According to optB88-vdW//r2SCAN+rVV10, the reaction BCl3 → BCl2* + Cl* on H/Si(100)-(2×1) at one H per dimer atom (1.18 nm² of surface per supercell) (remark: not checked against measurements) has an energy change from isolated reactants to adsorbed products, surface annealed of -0.34 eV. According to optB88-vdW//rev-vdW-DF2, the reaction CHOH* → CH* + OH* on Si-terminated MnP-type RhSi(011) (axes b < a < c) (remark: not checked against measurements) has a reaction energy at infinite separation of the adsorbed species of -0.77 eV.